Calculations on KNa2As in Fm-3m with LDA yield a theoretical E_gap of 0.7 eV.
Calculations on Ca2ZnNAs in P21/m with r2SCAN+SOC (remark: doubtful: it includes the strain energy of another functional's geometry) yield a heat of formation of -1.1 eV atom⁻¹.
Calculations on Co2Si (dicobalt silicide) in Fm-3m (+1% (001) biaxial strain) with r2SCAN+rVV10 yield a N(E) within ~0.2 eV of EF of 1.252 states/eV per atom, a mean Fermi speed of 3.073 10⁵ m/s, a spin polarisation near the Fermi level of -59.90 %, a maximum local spin moment of 0.523 Bohr magnetons, a strain energy Es of 1.945 meV atom⁻¹ and an average of the two in-plane principal stresses (tension taken as positive) of 2.584 GPa.
With r²SCAN, we obtain for HfVCS in P-6m2 a theoretical E_gap of 0.0 eV.
Calculations on ordered Cd0.2Hg0.8Se in I-4 with B1WC yield a theoretical E_gap of 0.4 eV.
Calculations on ZrVRu2 in P4/mmm with r²SCAN yield an average volume per atom of 15 Å³/atom.
With r2SCAN+D3(BJ)-ATM, we obtain for Sr6Ca2N4Se in R3m an average electron effective mass of 1.34 m₀.
With LDA, we obtain for Pb2MgSnTe4 in R3m (+1% (11-20) biaxial strain) a strain energy Es of 1.585 meV atom⁻¹ and an average of the two in-plane principal stresses (tension taken as positive) of 0.854 GPa.